First-principles data

Calculations on B2LuRh3 in P6/mmm (r2SCAN structure) with PBEsol + Boltzmann transport with a constant mean free path (remark: the same calculation in r2SCAN missed its lab check; may not be converged; so anisotropic that a polycrystal's value can lie far from the mean) yield a single-band carrier concentration at 295 K from the absolute value of the mean R_H of 4.72 ×10²² cm⁻³ and a Hall mobility at 295 K normalized to a 1 nm mean free path of 1.05 cm2/V·s.
With r2SCAN on HSE06 geometries, we obtain for substitutional molybdenum on the hafnium site (MoHf) in monoclinic hafnium dioxide (charge 0, spin 1, about C1 symmetry, nucleus: O with 2 Hf at 2.04 to 2.11 Å and 1 Mo at 2.05 Å, 2.05 Å from the atom with the most spin) a ¹⁷O NQCC of -2.85 MHz and a Voronoi atomic spin population ρ of 0.081 electrons.
Calculations on the surface reaction CH3C(O)2CHC(CH3)O(ads) → acac(ads) + O(ads) on Ni(111) (acac: acetylacetonate) with RPBE//rev-vdW-DF2 (remark: not checked against measurements) yield a ΔE_rxn (species adsorbed separately) of -0.97 eV.
With r²SCAN, we obtain for an oxygen interstitial (O_{i}) in alpha-quartz silicon dioxide in P3221 (net spin 1 μB at charge -1 and 0 μB at charge -2, in a metastable form at charge -2) (remark: such values missed their lab check) a reorganisation energy λ for q = -1, starting at the q = -2 equilibrium geometry of 1.67 eV, an electron–phonon coupling strength (Huang–Rhys factor) in charge state -1, from the geometry of charge state -2 of 51, a ħω_eff, charge state q = -1, along the -1/-2 configuration coordinate of 28 meV, a reorganisation energy λ for q = -2, starting at the q = -1 equilibrium geometry of 2.11 eV, an electron–phonon coupling strength (Huang–Rhys factor) in charge state -2, from the geometry of charge state -1 of 53 and a ħω_eff, charge state q = -2, along the -1/-2 configuration coordinate of 36 meV.